Relaxed structures from a DFT study of Ba on Hf's site next to S on O's site in HfO2 (P21/c); at a 3-fold site of O

They can include metastable forms, forms that only their symmetry keeps from distorting, and reference structures, such as a clean host or a free molecule. Many lattices were held, and may come from another functional. Learned potentials proposed many of the starting structures, and made any amorphous part.

A supercell with the defect (1 Ba, 31 Hf, 63 O and 1 S atoms, charge +4), relaxed in r2SCAN:
96
Lattice="1.7293 0 -10.4475 9.3624 0 5.2101 -5.1136 -10.3633 0.0068" pbc="T T T"
O -0.897 -6.351 -8.869
Hf -2.702 -10.25 -8.697
O 4.211 -1.084 -8.437
O 1.01 -3.884 -7.977
O 1.126 -9.087 -7.887
O 1.522 -6.529 -7.754
O 1.451 -1.345 -7.642
O -1.643 -9.293 -7.21
O 3.381 -4.144 -7.17
Hf 0.003 -5.385 -6.728
Hf 4.967 -5.35 -6.747
Hf 5.062 -0.231 -6.732
Hf 2.23 -8.006 -6.273
Hf 2.175 -2.785 -6.282
Hf 7.332 -2.798 -6.31
O -1.24 -6.818 -5.963
O 3.827 -6.831 -5.988
O 3.772 -1.536 -5.867
O 5.714 -3.838 -5.377
O 0.62 -9.093 -5.334
O 0.633 -3.934 -5.346
O 6.236 -1.249 -5.159
O 5.676 -9.161 -5.09
O 1.112 -6.432 -5.146
O 6.011 -6.264 -5.073
O 1.067 -1.261 -5.091
O -2.117 -8.758 -4.463
O 3.004 -3.534 -4.508
O 2.925 -8.612 -4.399
O 8.035 -3.49 -4.431
Hf -0.441 -7.567 -4.184
Hf 4.676 -2.384 -4.16
Hf 4.677 -7.562 -4.127
Hf -0.48 -2.363 -4.137
Hf 9.703 -2.387 -4.138
Hf -3.374 -10.186 -3.78
Hf 1.815 -10.146 -3.778
Hf 1.837 -4.986 -3.742
Hf 6.808 -4.956 -3.706
O 3.449 -6.09 -3.354
O 8.627 -0.823 -3.438
O -1.777 -6.281 -3.197
O 3.51 -0.984 -3.229
O 0.219 -9.036 -2.753
O 5.299 -3.868 -2.709
O 0.205 -3.844 -2.745
O 5.229 -9.025 -2.58
O 0.696 -6.493 -2.556
O 5.969 -1.423 -2.567
O 5.784 -6.521 -2.49
O 0.743 -1.353 -2.473
O 7.656 -4.369 -1.858
O 2.547 -4.191 -1.867
O -2.341 -9.509 -1.834
O 2.396 -9.546 -1.764
Hf -0.76 -5.233 -1.678
Hf 4.641 -0.245 -1.635
Hf 4.211 -5.406 -1.521
Hf 9.242 -0.196 -1.471
Hf 1.333 -7.954 -1.091
Hf 6.416 -7.962 -1.071
Ba -3.264 -7.262 -1.084
Hf 6.478 -2.915 -1.079
Hf 1.275 -2.842 -1.09
O 2.981 -6.848 -0.752
O 8.133 -1.763 -0.789
S -3.115 -10.23 -0.716
O 2.853 -1.193 -0.636
O -0.222 -9.119 -0.11
O 4.848 -9.106 -0.086
O -0.119 -6.485 -0.054
O -0.201 -3.923 -0.145
O 4.856 -3.926 -0.101
O 5.349 -6.463 0.099
O 5.347 -1.326 0.071
O 0.249 -1.35 0.209
O -2.764 -9.39 0.521
O 2.164 -3.472 0.682
O 2.013 -8.612 0.821
O 7.229 -3.56 0.823
Hf 3.751 -7.571 1.127
Hf 3.82 -2.373 1.203
Hf -1.152 -7.653 1.283
Hf 5.94 -4.994 1.493
Hf 0.898 -4.889 1.495
Hf 0.973 -10.194 1.564
O 2.403 -6.125 1.817
O 7.778 -0.87 1.819
O 4.524 -9.093 2.461
O 4.491 -3.776 2.507
O 4.674 -6.32 2.558
O 4.94 -1.296 2.723
O 1.715 -9.482 3.437
O 6.702 -4.507 3.513
Hf 8.569 -0.124 3.764
O 7.351 -1.749 4.382

A supercell with the defect (1 Ba, 31 Hf, 63 O and 1 S atoms, charge +4), relaxed in HSE06:
96
Lattice="1.7293 0 -10.4475 9.3624 0 5.2101 -5.1136 -10.3633 0.0068" pbc="T T T"
O -0.902 -6.365 -8.88
Hf -2.7 -10.253 -8.694
O 4.217 -1.082 -8.432
O 1.023 -3.883 -7.98
O 1.135 -9.081 -7.891
O 1.509 -6.523 -7.748
O 1.449 -1.34 -7.637
O -1.646 -9.299 -7.209
O 3.392 -4.131 -7.18
Hf 0.003 -5.378 -6.719
Hf 4.961 -5.351 -6.743
Hf 5.059 -0.229 -6.731
Hf 2.235 -8.006 -6.271
Hf 2.183 -2.782 -6.28
Hf 7.335 -2.798 -6.307
O -1.241 -6.813 -5.955
O 3.818 -6.817 -5.972
O 3.775 -1.537 -5.861
O 0.646 -3.933 -5.352
O 5.724 -3.837 -5.38
O 0.631 -9.091 -5.336
O 6.227 -1.249 -5.151
O 5.676 -9.164 -5.088
O 1.103 -6.432 -5.14
O 6.003 -6.264 -5.07
O 1.06 -1.263 -5.085
O -2.116 -8.762 -4.47
O 3.011 -3.544 -4.518
O 2.935 -8.629 -4.417
O 8.044 -3.503 -4.445
Hf -0.445 -7.571 -4.184
Hf 4.672 -2.384 -4.159
Hf 4.675 -7.565 -4.128
Hf 9.7 -2.385 -4.14
Hf -3.375 -10.184 -3.784
Hf 1.82 -10.148 -3.776
Hf 1.844 -4.989 -3.741
Hf 6.812 -4.958 -3.708
O 8.619 -0.839 -3.422
O 3.442 -6.102 -3.338
O -1.78 -6.29 -3.187
O 3.511 -0.987 -3.225
O 0.227 -9.044 -2.754
O 5.311 -3.869 -2.712
O 0.211 -3.849 -2.749
O 5.239 -9.028 -2.581
O 0.69 -6.495 -2.556
O 5.961 -1.417 -2.558
O 5.777 -6.521 -2.486
O 0.734 -1.354 -2.469
O 7.666 -4.361 -1.872
O 2.551 -4.187 -1.877
O -2.35 -9.512 -1.832
O 2.416 -9.524 -1.783
Hf -0.759 -5.234 -1.683
Hf 4.634 -0.243 -1.635
Hf 4.208 -5.407 -1.521
Hf 9.24 -0.194 -1.471
Hf 1.338 -7.957 -1.09
Hf 6.42 -7.962 -1.07
Ba -3.283 -7.268 -1.088
Hf 6.483 -2.917 -1.079
Hf 1.278 -2.844 -1.094
O 8.122 -1.746 -0.77
S -3.122 -10.232 -0.723
O 2.97 -6.831 -0.734
O 2.836 -1.18 -0.639
O -0.185 -3.926 -0.153
O -0.21 -9.117 -0.114
O 4.859 -9.107 -0.09
O -0.132 -6.487 -0.059
O 4.871 -3.931 -0.105
O 5.341 -6.467 0.103
O 5.33 -1.328 0.072
O 0.246 -1.351 0.212
O -2.777 -9.399 0.505
O 2.172 -3.471 0.673
O 2.027 -8.627 0.805
O 7.241 -3.574 0.806
Hf 3.746 -7.566 1.125
Hf 8.877 -2.361 1.074
Hf 3.821 -2.371 1.21
Hf -1.146 -7.641 1.287
Hf 5.944 -4.995 1.493
Hf 0.909 -4.878 1.499
Hf 0.978 -10.191 1.568
O 2.389 -6.134 1.837
O 7.765 -0.887 1.837
O 4.527 -9.096 2.453
O 4.505 -3.768 2.501
O 4.665 -6.31 2.558
O 4.934 -1.291 2.729
O 1.726 -9.466 3.421
O 6.711 -4.498 3.498
Hf 8.569 -0.123 3.764
O 7.342 -1.736 4.401

A supercell with the defect (1 Ba, 31 Hf, 63 O and 1 S atoms, charge +4), relaxed in PBEsol:
96
Lattice="1.7293 0 -10.4475 9.3624 0 5.2101 -5.1136 -10.3633 0.0068" pbc="T T T"
O -0.897 -6.349 -8.874
Hf -2.7 -10.245 -8.694
O 4.214 -1.078 -8.44
O 1.014 -3.882 -7.972
O 1.125 -9.085 -7.881
O 1.527 -6.528 -7.751
O 1.451 -1.349 -7.647
O -1.641 -9.296 -7.203
O 3.386 -4.146 -7.169
Hf 0.007 -5.388 -6.727
Hf 4.97 -5.356 -6.746
Hf 5.065 -0.237 -6.73
Hf 2.227 -8.012 -6.27
Hf 2.172 -2.792 -6.282
Hf 7.333 -2.803 -6.308
O -1.241 -6.818 -5.963
O 3.826 -6.832 -5.984
O 3.775 -1.547 -5.872
O 5.719 -3.844 -5.372
O 0.619 -9.096 -5.327
O 0.634 -3.937 -5.343
O 6.236 -1.251 -5.156
O 5.677 -9.164 -5.091
O 1.111 -6.433 -5.145
O 6.017 -6.27 -5.08
O 1.065 -1.261 -5.098
O -2.118 -8.752 -4.464
O 3.004 -3.533 -4.505
O 2.928 -8.615 -4.398
O 8.04 -3.489 -4.43
Hf -0.441 -7.562 -4.182
Hf 4.678 -2.38 -4.158
Hf 4.681 -7.561 -4.128
Hf 9.708 -2.381 -4.138
Hf -3.377 -10.181 -3.783
Hf 1.809 -10.142 -3.773
Hf 1.835 -4.983 -3.74
Hf 6.808 -4.953 -3.709
O 3.448 -6.092 -3.354
O 8.625 -0.823 -3.436
O -1.783 -6.283 -3.192
O 3.51 -0.976 -3.238
O 0.217 -9.034 -2.747
O 5.298 -3.869 -2.707
O 0.205 -3.841 -2.743
O 5.23 -9.023 -2.579
O 0.692 -6.496 -2.557
O 5.964 -1.426 -2.564
O 5.785 -6.522 -2.494
O 0.746 -1.351 -2.477
O 7.657 -4.37 -1.859
O 2.546 -4.201 -1.863
O -2.348 -9.505 -1.845
O 2.396 -9.549 -1.764
Hf -0.757 -5.235 -1.676
Hf 4.631 -0.245 -1.632
Hf 4.215 -5.413 -1.521
Hf 9.244 -0.201 -1.472
Hf 1.329 -7.959 -1.089
Hf 6.415 -7.967 -1.07
Ba -3.268 -7.266 -1.088
Hf 6.473 -2.921 -1.079
Hf 1.277 -2.845 -1.091
O 2.982 -6.854 -0.753
O 8.129 -1.763 -0.787
S -3.142 -10.235 -0.727
O 2.848 -1.204 -0.646
O -0.226 -9.118 -0.104
O 4.849 -9.106 -0.088
O -0.112 -6.481 -0.053
O -0.202 -3.92 -0.141
O 4.854 -3.927 -0.099
O 5.348 -6.462 0.097
O 5.343 -1.325 0.074
O 0.261 -1.343 0.202
O -2.777 -9.389 0.517
O 2.165 -3.47 0.685
O 2.012 -8.61 0.821
O 7.232 -3.559 0.822
Hf 3.753 -7.569 1.125
Hf 8.882 -2.358 1.072
Hf 3.822 -2.367 1.204
Hf -1.148 -7.646 1.283
Hf 5.939 -4.99 1.494
Hf 0.901 -4.885 1.496
Hf 0.967 -10.189 1.564
O 2.405 -6.127 1.821
O 7.775 -0.868 1.822
O 4.524 -9.091 2.461
O 4.494 -3.776 2.511
O 4.677 -6.323 2.559
O 4.94 -1.296 2.727
O 1.715 -9.483 3.436
O 6.7 -4.512 3.516
Hf 8.571 -0.126 3.761
O 7.354 -1.748 4.385

A supercell with the defect (1 Ba, 31 Hf, 63 O and 1 S atoms, charge +4), relaxed in RPBE:
96
Lattice="1.7293 0 -10.4475 9.3624 0 5.2101 -5.1136 -10.3633 0.0068" pbc="T T T"
O -0.899 -6.344 -8.874
Hf -2.704 -10.24 -8.697
O 4.197 -1.098 -8.433
O 0.997 -3.884 -7.973
O 1.118 -9.091 -7.881
O 1.535 -6.532 -7.759
O 1.452 -1.349 -7.647
O -1.627 -9.266 -7.228
O 3.382 -4.141 -7.17
Hf 0.004 -5.389 -6.733
Hf 4.971 -5.35 -6.749
Hf 5.059 -0.233 -6.734
Hf 2.227 -8.009 -6.275
Hf 2.17 -2.788 -6.285
Hf 7.336 -2.8 -6.312
O -1.246 -6.812 -5.964
O 3.835 -6.842 -6.004
O 3.755 -1.515 -5.858
O 5.705 -3.841 -5.374
O 0.609 -9.096 -5.332
O 0.622 -3.937 -5.34
O 1.12 -6.432 -5.152
O 6.245 -1.249 -5.168
O 5.688 -9.149 -5.099
O 6.024 -6.271 -5.083
O 1.072 -1.26 -5.097
O -2.109 -8.77 -4.472
O 3.003 -3.533 -4.505
O 2.911 -8.59 -4.374
O 8.024 -3.469 -4.409
Hf -0.439 -7.563 -4.184
Hf 4.676 -2.381 -4.159
Hf 4.681 -7.56 -4.128
Hf -0.479 -2.363 -4.138
Hf 9.708 -2.384 -4.139
Hf -3.372 -10.188 -3.778
Hf 1.81 -10.145 -3.781
Hf 1.832 -4.983 -3.743
Hf 6.804 -4.954 -3.709
O 8.644 -0.795 -3.467
O 3.455 -6.08 -3.368
O -1.788 -6.295 -3.192
O 3.504 -0.99 -3.221
O 0.21 -9.028 -2.753
O 5.284 -3.867 -2.704
O 0.193 -3.841 -2.74
O 5.214 -9.02 -2.576
O 0.7 -6.492 -2.557
O 5.983 -1.434 -2.578
O 5.794 -6.522 -2.496
O 0.757 -1.351 -2.479
O 2.548 -4.192 -1.862
O -2.328 -9.485 -1.84
O 7.645 -4.383 -1.845
O 2.366 -9.579 -1.731
Hf -0.769 -5.238 -1.671
Hf 4.649 -0.249 -1.634
Hf 4.212 -5.409 -1.52
Hf 9.236 -0.199 -1.468
Hf 1.324 -7.951 -1.088
Hf 6.415 -7.965 -1.07
Ba -3.257 -7.26 -1.076
Hf 6.472 -2.922 -1.078
Hf 1.274 -2.842 -1.091
O 2.99 -6.867 -0.77
O 8.147 -1.792 -0.814
S -3.12 -10.225 -0.721
O 2.864 -1.202 -0.642
O -0.236 -9.124 -0.104
O 4.833 -9.107 -0.08
O -0.115 -6.484 -0.054
O -0.218 -3.921 -0.137
O 4.838 -3.926 -0.095
O 5.356 -6.463 0.098
O 5.364 -1.33 0.073
O 0.265 -1.339 0.202
O -2.759 -9.38 0.532
O 2.162 -3.48 0.683
O 7.221 -3.553 0.849
O 1.988 -8.583 0.85
Hf 3.753 -7.579 1.133
Hf 3.818 -2.376 1.202
Hf -1.162 -7.662 1.282
Hf 5.937 -5.001 1.497
Hf 0.892 -4.897 1.49
Hf 0.968 -10.195 1.556
O 2.415 -6.115 1.8
O 7.8 -0.837 1.787
O 4.529 -9.082 2.479
O 4.482 -3.784 2.515
O 4.682 -6.339 2.567
O 4.948 -1.3 2.718
O 1.703 -9.505 3.462
O 6.682 -4.537 3.547
Hf 8.574 -0.119 3.762
O 7.374 -1.776 4.348
